DFT results

Crystal & Symmetry & System & Method & Remark & Result \\
\hline
yttrium gallium aluminum arsenide (Y$_2$Ga$_2$Al$_3$As$_7$) & #160 & - & PBEsol & - & ΔH$_f$ -0.48 eV/atom \\
rock-salt ZnO & Fm-3m & -0.5% uniaxial strain along [001] & PET-OMat-S (machine-learned potential) & - & lowest zone-center optical phonon frequency (negative if imaginary) 204.0 cm^-1 \\
indium scandium aluminum antimonide (InScAl$_2$Sb$_4$) & #82 & - & HSE06 & - & computed band gap 1.51 eV \\
CaZnAgGa intermetallic & #216 & - & MS0 & - & ΔH$_f$ -0.18 eV/atom \\
Ga4AlAs3N2 & C2 & at 16 GPa & HISS & without LO-TO splitting & highest-frequency Γ mode without LO–TO splitting 723 cm^-1 \\
titanium oxide (Ti$_2$O$_3$) & #12 & - & HSE06 & - & density of states within about 0.4 eV of the Fermi energy 0.291 states/eV per atom \\
copper zirconium telluride (Cu$_4$ZrTe$_4$) & #121 & in the Cu$_4$TiTe$_4$ lattice & PBEsol & without LO-TO splitting & highest-frequency Γ mode without LO–TO splitting 266 cm^-1 \\
mercury zinc sulfide (HgZn$_3$S$_4$) & #115 & - & PET-OMAD-S (machine-learned potential) & - & average volume per atom 20.6 Å³ per atom \\
BaMgCu2P2 & P-3m1 & +1% biaxial strain in the (11-20) plane, other dimensions held & r2SCAN & - & density of states within about 0.2 eV of the Fermi energy 0.084 states/eV per atom; E$_{strain}$ 2.077 meV per atom; mean in-plane stress σ$_∥$ (positive = tensile) 1.728 GPa \\
BaSrZn2Ge2 & P-3m1 & - & MACE-MPA-0 (machine-learned potential) & - & ΔH$_f$ -0.51 eV/atom \\
Al₄TeSeS₂ & R3m & at 1 GPa & rVV10 & - & average volume per atom 24.7 Å³ per atom \\
Ru3PtNi2 & P3m1 & - & HSE06 & doubtful: the cell isn't fully relaxed & computed band gap 0.00 eV \\
Al$_6$GaP$_4$As$_3$ & #160 & - & HSE06 & - & computed E$_g$^dir 2.592 eV \\
Ge2Si & P-3m1 & +1.5% biaxial strain in the (0001) plane, other dimensions held & GFN1-xTB (tight binding) & - & computed band gap 0.00 eV \\
YCrF6 & R-3 & - & r2SCAN & doubtful & hole effective mass m$_h$* harmonically averaged over directions 7.563 m₀ \\
rhodium phosphide (RhP) & #62 & in the CoP lattice & r2SCAN & - & average distance from each atom to its closest neighbor 2.252 Å; ⟨d$_{NN}$⟩ (Rh site, 10-fold coordination) 2.426 Å \\